Simulation summary

Crystal	Symmetry	System	Theory	Remark	Result
unsupported 6-cation-layer (100) slab cleaved from ferroelectric o-Hf₀.₅Zr₀.₅O₂ (Pca21)	-	polar axis c, Hf and Zr in alternate planes, 1×2 cell, bare, doped with 1 Ge for Hf per 51 Å² cell, dopants in the outermost cation layer at the face with the lower vacuum level before doping	r2SCAN on r2SCAN+rVV10 geometries	not checked against measurements; the doped film is only metastable	Ge doping energy ΔE with uptake of GeO₂ (rutile) and release of HfO₂ (monoclinic) -0.608 eV per Ge; vacuum-level step of the doped film minus that of the undoped film (each as the originally higher-level face minus the other) 0.07 eV
H-covered Si(001)-2×1, with its top three layers of Ge	-	reaction H* + H* → H2(g) (recombinative desorption) with one atom from each of two neighbouring top atoms that aren't dimerised (GeH-H and GeH-H), 2.36 nm² cell	transition-state theory on HSE06-D3(BJ)//r2SCAN+rVV10	r2SCAN+rVV10 missed its lab check on barriers; a lower path may exist	log10 of the rate coefficient for crossing the barrier, in s⁻¹, at 400 °C -0.6; log10 of the rate coefficient for crossing the barrier, in s⁻¹, at 600 °C 3.1; log10 of the rate coefficient for crossing the barrier, in s⁻¹, at 800 °C 5.5; log10 of the rate coefficient for crossing the barrier, in s⁻¹, at 1000 °C 7.1
Ga₂O₃ in the amorphous state	-	Ga atom (neighbours O at 1.84, 1.87 and 1.89 Å; nearest metal Ga at 3.01 Å; 1.67 Å from the defect) with the most spin in its sphere at an O vacancy (charge +1; the missing O was bonded to 3 Ga; nearest metals Ga at 1.7 Å, Ga at 2.1 Å, Ga at 2.4 Å, Ga at 3.2 Å and Ga at 3.4 Å)	r²SCAN	a learned potential made the glass; this form is never the stable one in HSE06	spin-up minus spin-down s-electron count in the atomic PAW sphere 0.183 electrons; on-site p spin magnetisation within the PAW radius 0.128 electrons; spin-up minus spin-down d occupation in the atom's PAW sphere -0.002 electrons
the reaction CH3OH* → CH3* + OH* on Ni-terminated δ-Ni2Si(100) (axes b < a < c)	-	-	harmonic transition-state theory on optB88-vdW//rev-vdW-DF2	the same calculation in rev-vdW-DF2 missed its lab check on barriers	log10 of the forward rate coefficient in s⁻¹ at 200 °C -1.5; log10 of the forward rate coefficient in s⁻¹ at 300 °C 0.9; log10 of the forward rate coefficient in s⁻¹ at 400 °C 2.5; log10 of the backward rate constant in site⁻¹ s⁻¹ at 300 °C and unit coverages -4.8; log10 of the reactive sticking probability at 300 °C -8.2
Si–H bond rupture in aqueous medium with F⁻ as the etching species (SiGe represented by the cluster Si(GeH₃)(SiH₃)(OH)–H)	-	3 further explicit waters, etchant at 1 mol/L, an alternative to the lowest path found, associative path	LC-ωPBE-D3(BJ)/SMD//B3LYP-D4	this method missed its lab check	overall free-energy barrier ΔG‡ (25 °C, largest climb from the reactants or any earlier minimum) 93.4 kJ/mol
CH₃C(CH₂)C(CH₂)CH₂/Ru(101̄5)	-	-	optB88-vdW//rev-vdW-DF2	the same calculation in rev-vdW-DF2 missed its lab check	formation energy relative to CH₄(g) and H₂(g) 3.16 eV
a-InGaZnO (In:Ga:Zn = 3:2:1)	-	Zn atom (neighbours O at 2.03, 2.04, 2.11, 2.20 and 2.35 Å; H at 1.77 Å; nearest metal Zn at 2.84 Å; 1.77 Å from the defect) at an O vacancy holding one H (charge 0; as H on metal; the missing O was bonded to 1 In, 2 Ga and 1 Zn; nearest metals In at 1.8 Å, Ga at 2.0 Å, Zn at 2.2 Å, Ga at 2.5 Å and Ga at 3.5 Å)	HSE06 on r2SCAN geometries	a learned potential made the glass; it may ionize in a larger cell; this form is never the stable one in HSE06	spin-up minus spin-down s-electron count in the atomic PAW sphere 0.020 electrons; on-site p spin magnetisation within the PAW radius 0.025 electrons; spin-up minus spin-down d occupation in the atom's PAW sphere 0.014 electrons
the reaction H2O* + Cl* → HCl* + OH* on Al-terminated θ-CuAl2(001)	-	-	r2SCAN+rVV10//rev-vdW-DF2	the same calculation in rev-vdW-DF2 missed its lab check; a lower minimum lies just before the saddle	E_a relative to separately adsorbed reactants 0.45 eV
pseudomorphic V on W(100)	-	1 monolayer	r2SCAN+rVV10	the slab's magnetism may be an artefact	work function Φ 3.53 eV; shortest distance between the first layer and substrate W atoms 2.64 Å; average Bader charge of the first-layer atoms 0.53 e; top-layer spin magnetic moment per atom (Hirshfeld, absolute value) 1.89 μB; top-layer d-band center, ε_d − E_F 0.89 eV
non-crystalline SiO₂ with 4.1 surface OH groups per square nanometer	-	reaction [C2H3O2]* + Ru(C6H6)(chd) → [C2H3O2]Ru(C6H6)* + chd (Ru(C6H6)(chd) = (benzene)(1,3-cyclohexadiene)ruthenium) at a full inhibitor layer of acetic acid (bound by AcOH + OH* → C2H3O2* + H2O; 3.4 per nm²), less one molecule per cell,, 1.45 nm² cell, gas at 10 Pa	transition-state theory on optB88-vdW//r2SCAN+rVV10	not checked against measurements; from a constrained structure, not a true saddle; one patch of a glass that a learned potential made; other bonds change too; the constraint may raise the top; the slab has a lower form; the true top may be higher; with estimated vibrations	log10 of the net turnover frequency in s⁻¹ at 150 °C, neglecting competing reactions -25.7; log10 of the net turnover frequency in s⁻¹ at 250 °C, neglecting competing reactions -21.1; log10 of the net turnover frequency in s⁻¹ at 350 °C, neglecting competing reactions -17.9
unsupported (110) nanosheet comprising 6 cationic layers of t-Hf₀.₅Zr₀.₅O₂ (P42/nmc)	-	indexed on a 3.6 × 3.6 × 5.2 Å cell, Hf and Zr in alternate planes, with 2 × (O added as a peroxide) on each face per 26 Å² cell	PBEsol on r2SCAN+rVV10 geometries	not checked against measurements; it may have no barrier to the lower form; only metastable	E_surf (mean of both faces, relative to the crystal and free O2 at 0 K) 1.84 J/m2; formation energy relative to monoclinic P21/c bulk and gas-phase O₂ at 0 K 610.0 meV per cation; ΔE_rxn for bare film + O₂ → surface peroxide, per O added (negative if exothermic) -0.014 eV; vacuum-level difference ΔE_vac between the two sides (absolute value) 0.01 eV
amorphous Si₃N₄, surface groups: 4.3 NH₂/nm² + 4.3 NH/nm²	-	reaction [C11H19O2]* + HfCp(NMe2)3 → NMe2* + [C11H19O2]Hf(C5H5)(NMe2)2 (HfCp(NMe2)3 = (cyclopentadienyl)tris(dimethylamido)hafnium) at a full inhibitor layer of 2,2,6,6-tetramethyl-3,5-heptanedione (enol) (bound by Hthd + NH2* → C11H19O2* + NH3; 1.7 per nm²), 1.16 nm² cell, gas at 10 Pa	transition-state theory on optB88-vdW//r2SCAN+rVV10	not checked against measurements; from a constrained structure, not a true saddle; its edge-sharing tetrahedra may be unusually reactive; one patch of a glass that a learned potential made; the final products' energy is unknown; the slab has a lower form; with estimated vibrations	log10 of the net turnover frequency in s⁻¹ at 150 °C, neglecting competing reactions -84.6; log10 of the net turnover frequency in s⁻¹ at 250 °C, neglecting competing reactions -69.2; log10 of the net turnover frequency in s⁻¹ at 350 °C, neglecting competing reactions -58.8
P42/nmc HfO₂ with 75 cation% Zr layered plane by plane into adjacent cation planes normal to the polar phase's c-axis	-	stress-free, Zr24Hf8O64 cell	HSE06 on r2SCAN+rVV10 geometries	the same calculation in r2SCAN+rVV10 missed its lab check	E − E_Pca2_1 43.3 meV per formula unit
gas-phase abstraction Cu(iPr-amd) + OH → Cu(CH3CH(CH3)NC(CH2)NCH(CH3)CH3) + H2O	-	iPr-amd: N,N'-diisopropylacetamidinate	PBE0-D3(BJ)//ωB97X-D3(BJ)	the same calculation in ωB97M-V missed its lab check on activation energies	activation enthalpy ΔH‡ at 298 K for the doublet pathway from isolated reactants -70.1 kJ/mol
sodium interstitial in amorphous SrTiO₃	-	Fermi level at mid-gap	r²SCAN	not checked against measurements; a learned potential made the glass	thermodynamically stable charge state 1 e
amorphous indium zinc oxide with an atomic In:Zn ratio of 5:1	-	In atom (bonded to 5 O; to 4 O without the defect; 3.95 Å from the defect) at an O vacancy (charge +2; the missing O was bonded to 4 In; nearest metals In at 2.1 Å, In at 2.2 Å, In at 2.4 Å, In at 2.8 Å and In at 3.6 Å)	r²SCAN	such values missed their lab check, which had only other elements; a learned potential made the glass; the sign means little, as η is near 1	QCC C_Q for In-115 132 MHz; η (EFG) 0.95
cubic molybdenum	Im3̄m	in tension along [111], other stresses relaxed	r²SCAN	past the first instability in r2SCAN	dilatation at 22.5% applied strain in tension 8.4 %; dilatation at 25% applied strain in tension 9.2 %; dilatation at 27.5% applied strain in tension 9.7 %
a-InGaZnO (In:Ga:Zn = 3:1:2)	-	O atom (bonded to 2 In and 1 Ga at 1.90 to 2.20 Å), defect-free, quenched sample 2	r²SCAN	such values missed their lab check; a learned potential made the glass	oxygen-17 quadrupolar coupling C_Q 5.09 MHz; η (EFG) 0.11
SiO₂ layer on Si₀.₇₅Ge₀.₂₅(001) strained to match silicon in-plane	-	Si dangling bond (backed by two Si and one Ge, a model of the Pb1 centre) near the interface, 1.0 Å into the Si0.75Ge0.25 from interface 1, total charge +1, reaction: Si-H → bare Si + H in a nearby bond	HISS	one path at one site in one model; the same calculation in HSE06 missed its lab check	activation energy for the reverse reaction, E_a,r 0.71 eV
free pair of neutral ruthenium and lead atoms	-	lowest electronic state found, classical scattering by the repulsive part of the potential, by centre-of-mass energy	scalar-relativistic Hartree-Fock	not checked against measurements	σ_MT(E = 100 eV) 5.86 Å²; σ_MT(E = 300 eV) 3.74 Å²; σ_MT(E = 1000 eV) 2.13 Å²; σ_MT(E = 3000 eV) 1.20 Å²
tetragonal P42/nmc Hf₀.₅Zr₀.₅O₂ with La substituting 12.5% of the cation sites and charge-compensating vacancies on 3.12% of the O sites	-	clamped to the polar phase's (111) plane at 0% biaxial strain, in its own lowest orientation, one quasi-random Hf14Zr14La4O62 cell	r2SCAN+rVV10	this method missed its lab check; the tetragonal cell is distorted, and is tetragonal only on average	mean strain-clamped static permittivity, electronic plus ionic 31.2; static κ normal to the film at fixed strain, fourfold axis about 55° off the film normal 27.4; smallest principal component of the clamped static dielectric tensor 26.5; intermediate principal value of the clamped static dielectric tensor 30.3; highest principal static k value at fixed strain 36.7
Ga grain-boundary diffusion in fcc Au along the Σ5 (310)[001] symmetric tilt boundary	-	-	r²SCAN	this method missed its lab check	migration barrier of the Ga_Au–V_Au complex in the [001] direction 0.38 eV; migration barrier of the Ga_Au–V_Au complex in the [13̄0] direction 0.38 eV; energy barrier for Ga interstitial or interstitialcy migration along [001] 0.31 eV; energy barrier for Ga interstitial or interstitialcy migration along [13̄0] 0.51 eV
an isolated pair of neutral Ne and Cr atoms	-	lowest electronic state found, spin-unrestricted	scalar-relativistic LDA	unlike r2SCAN's	difference between the numbers of majority- and minority-spin electrons at 1.6 Å 4
[Ni(H₂O)₆]²⁺ + C₆H₈N₃O₂⁻ = [Ni(C₆H₈N₃O₂)(H₂O)₃]⁺ + 3 H₂O (aqueous)	-	ligand, in any protonation state: L-histidinate	ωB97M-V/SMD//B3LYP-D4 with no outer waters	this method missed its lab check; the method's mean absolute error on like measurements is 8.1 log units	binding constant expressed as log10 K at 25 °C 22.1; standard molar Gibbs energy of reaction at 25 °C -126.1 kJ/mol